First-principles data

HSE06 + SOC predicts that BaZnGe (P63/mmc) has an intrinsic thermopower at 300 K with a scattering rate proportional to the density of states of 10 μV/K, an intrinsic thermopower at 600 K with a scattering rate proportional to the density of states of 21 μV/K and an intrinsic thermopower at 900 K with a scattering rate proportional to the density of states of 26 μV/K.